DFT results

Formula, Symmetry, System, Theory, Result
LiAuH2, R-3m, "(10-10) surface, 9.1-Å-thick slab", r2SCAN meta-GGA, calculated smallest direct gap 0.624 eV
Sr3PSb, Pmmn, -, r2SCAN meta-GGA, volume 34.5 Å³/atom
SiN2, Pa-3, "selenium-on-silicon substitution (Se_{Si}), 1 out of 16", HSE06 hybrid DFT, calculated widest gap near the Fermi level 3.245 eV; calculated gap between filled and empty levels 3.245 eV
Hg2ZnS3, Cmc2_1, "(010) surface, 7.0-Å-thick slab", optB88-vdW, calculated smallest direct gap 1.129 eV